[DFT-PBEsol] Hf5C2N3 (space group #139): formation energy from the elements = -1.63 eV/atom